Computed values

- amorphous In-Ga-Zn oxide (In:Ga:Zn = 3:2:1), O atom (bonded to 3 Ga at 1.80 to 1.96 Å), defect-free, quenched sample 2: HSE06 on r2SCAN geometries (remark: such values missed their lab check; a learned potential made the glass) electric quadrupole coupling constant C_Q of the O-17 nucleus 4.65 MHz
- densified glassy SiO2, one Xe atom, at one cell's bottleneck, in a ring of 8 Si and 8 O atoms, centred 1.76 Å from the nearest atom of the undisturbed glass, closest contact Xe to O 2.69 Å: rev-vdW-DF2 on r2SCAN+rVV10 geometries (remark: not checked against measurements; the glass is a bond-switching model) bottleneck energy of the easiest permeation path through the glass, relative to the permeant in vacuum 3.18 eV, migration barrier from the lowest-energy site to the highest saddle point on the most favorable path through the glass 3.05 eV
- a single Co adatom on one layer of pseudomorphic Rh on Ru(0001): transition-state theory on RPBE with r2SCAN+rVV10's prefactor (remark: not checked against measurements; the added element's arrangement is assumed) single-path hopping rate in the most favorable direction at 25 °C 2.8e+09 s⁻¹, single-path hopping rate in the most favorable direction at 100 °C 1e+10 s⁻¹, single-path hopping rate in the most favorable direction at 250 °C 4.5e+10 s⁻¹
- amorphous InGaZnO4, Ga atom (bonded to 4 O; 3.92 Å from the defect) at an O vacancy holding one H (charge -1; as H on metal; the missing O was bonded to 1 In, 1 Ga and 1 Zn; nearest metals Ga at 1.4 Å, In at 1.7 Å, Zn at 2.2 Å, Zn at 3.3 Å and In at 3.5 Å): DFT (r2SCAN) (remark: not checked against measurements; a learned potential made the glass; metals trap two of the electrons, and in HSE06 such forms are almost never as stable as charge +1; without the cell's charged background, about 0.2 eV higher per unit of positive charge; with the core hole its sign may differ) initial-state contribution to the Ga 1s binding energy shift from the average over Ga atoms in the defect-free film 0.16 eV, initial-state Ga 1s core-level shift (CLS) from the same atom's binding energy in the pristine structure 0.07 eV